Compound	Method	Remark	Segregation energy from its most stable site in bulk Ir (negative if bound) [eV]
N transport along the Σ11 (113)/[11̄0] symmetric tilt grain boundary in face-centred cubic Ir	RPBE	the same calculation in r2SCAN missed its lab check	-0.43